Calculated properties

* orthorhombic calcium tantalum nitride CaTa$_2$N$_4$ (Ama2): r2SCANh enthalpy of formation -1.40 eV per atom